Calculated properties

Formula & Space group & System & Functional & Result \\
\hline
monoclinic VSnSe$_2$S$_2$ & P2/m, No. 10 & 2:2 superlattice & PBE+D3(BJ) & mean interatomic distance between selenium and its 3 nearest neighbouring atoms 2.603 Å; mean interatomic distance between sulfur and its 3 nearest neighbouring atoms 2.496 Å \\
Sb4S2TeSeI4 & Pm & (1+1) SL & PBE+D3(BJ) & mean interatomic distance between selenium and its 3 nearest neighbouring atoms 2.750 Å; mean interatomic distance between tellurium and its 3 nearest neighbouring atoms 2.912 Å \\
monoclinic PtPdTe$_2$Se$_2$ & Pm, No. 6 & - & PBE+D3(BJ) & mean interatomic distance between selenium and its 3 nearest neighbouring atoms 2.588 Å \\
monoclinic NbMoSe$_4$ & Cm, No. 8 & - & r2SCAN+D3(BJ) & mean interatomic distance between selenium and its 3 nearest neighbouring atoms 2.560 Å \\
monoclinic MnSSe & P2/m, No. 10 & - & rev-vdW-DF2 & mean interatomic distance between selenium and its 3 nearest neighbouring atoms 2.457 Å \\
ScTlSeS & P2/m & 1 + 1 superlattice & PBEsol & mean interatomic distance between selenium and its 3 nearest neighbouring atoms 2.679 Å; mean interatomic distance between sulfur and its 3 nearest neighbouring atoms 2.602 Å \\